Simulation summary

1. diamond cubic elemental silicon, Ag substitutional, optimal growth conditions for forming the defect: r2SCAN with HSE06 band edges defect formation energy E^f for a mid-gap Fermi level 2.73 eV